| compound | symmetry | functional | result |
|---|---|---|---|
| orthorhombic ZrHfSi | Ima2, no. 46 | r2SCAN+SOC | cell volume per atom 19 Å^3/atom |
| cubic CuBC4N4 | P-43m, no. 215 | hybrid DFT (HSE06) | computed smallest valence-to-conduction band gap at the same k-point 4.974 eV |
| trigonal GaIn2P2Sb | P3m1, no. 156 | DFT (r2SCAN) | c33 124.5 GPa; c44 27.89 GPa; isotropic Poisson ratio (VRH) 0.289; empirically predicted hardness HV 4.398 GPa; polycrystalline longitudinal sound velocity 4.440 km s⁻¹; transverse wave speed cT in a polycrystalline solid 2.419 km s⁻¹ |
| trigonal In3PSb2 | P3m1, no. 156 | DFT (PBEsol) | bulk modulus K 48 GPa |